Crystal, Symmetry, System, Functional, Remark, Result
Pt4TeS3Se4, -, sheet, PET-MAD-S 1.6 (machine-learned potential), doubtful: the cell and its end members may not have kept one structure, mixing energy relative to isostructural PtSSe and PtTeSe sheets -4.695 meV/atom
PtPdSi2 (platinum palladium silicide), "P21/m, No. 11", -, PET-OMat-S (machine-learned potential), -, B0 157 GPa